Computed values

RPBE gives the (001) surface of Y2ZrN3 [I4/mmm] a RPBE molecular adsorption energy of NH3 of -0.47 eV.